Within rSCAN, Cs$_{2}$SnICl$_{5}$ (I4mm) (remark: doubtful: it includes the strain energy of another functional's geometry) is found to have an energy of mixing ΔE$_{mix}$ (reference states: Cs$_{2}$SnI$_{6}$ and Cs$_{2}$SnCl$_{6}$, both in space group Fm-3m) of 15.63 meV atom⁻¹.
a (10-10)-oriented GeHfO$_{4}$ surface (P6$_{3}$mc) (5.2 Å film) was studied in revPBE, where its EA equals 4.20 eV.
V$_{\mathrm{Be}}^{0}$ (site 3 of 3) in Cd$_{3}$Be$_{3}$S$_{5}$Se (P3m1) (36-atom cell) was studied in r2SCAN meta-GGA (remark: doubtful: the moment doesn't fit the electron count, so bands are partly filled on this k-mesh), where its net spin magnetization integrated over the cell equals 1.753 μB and its highest spin moment of any atom equals 0.367 μB.
The (100) surface of CaFeCoP2 (I-4m2) (7.6 Å film) was studied in DFT-LDA (remark: doubtful), where its γ$_{surf}$ equals 2.02 J m⁻².